Ti₁₂In₂GaSn intermetallic (space group P6̄m2) by PET-MAD-S 1.6 (machine-learned potential) (remark: doubtful: the cell and its end members may not have kept one structure) → energy relative to the composition-weighted average of Ti₆InGa and Ti₆InSn in their P6̄m2 forms 1.424 meV/atom